ordered Sr0.5Ca1.5Mg3Ga [R3m] was studied in PET-OMat-S (machine-learned potential), where its volume equals 26.8 Å³ per atom.
Within PET-OMat-S (machine-learned potential), Pd2Nb [Immm] (-1% biaxial strain in the (100) plane) is found to have an energy relative to the unstrained cell of 2.789 meV/atom and a mean in-plane stress, positive in tension of -2.838 GPa.
ScYSe2 [P4/mmm] was studied in PET-OMat-S (machine-learned potential), where its lowest optical phonon at the zone centre (negative if imaginary) equals 29.93 cm⁻¹.
Rb7LiO4 [P-43m] was studied in hybrid DFT (HSE06) (remark: doubtful: the cell and its end members may not have kept one structure), where its energy of mixing from Li2O and Rb2O in the Fm-3m structure equals 159.7 meV/atom.